DFT results

formula & symmetry & functional & directionally averaged hole effective mass (harmonic mean) [m0] & G_VRH [GPa] & Young's modulus (Voigt–Reuss–Hill average) [GPa] & highest Gamma-point phonon wavenumber of the calculated cell [cm^-1] & CdZn3O4–CdMg3O4 mixing energy (Amm2 endmembers as reference) [meV atom⁻¹] & ν (Hill average) \\
\hline
ordered Cd0.25Mg0.25Zn0.5O & Amm2, orthorhombic & DFT-PBEsol & 0.470 & 27.04 & 75.14 & 574.8 & -3.479 & 0.390 \\